compound, symmetry, case, theory, result, experiment
Zn2SiO4 phase II, -, at 7.5 GPa, r2SCANh, computed electronic band gap 4.56 eV, "Zn2SiO4 (willemite, R-3) at ambient pressure: band gap 5.4 eV"
Ba6SnO8, Fm-3m, -, r2SCAN, "polycrystalline longitudinal sound velocity 4.788 km s⁻¹; speed of sound (shear waves, polycrystal) 2.595 km s⁻¹; ΘD (elastic) 313.2 K", -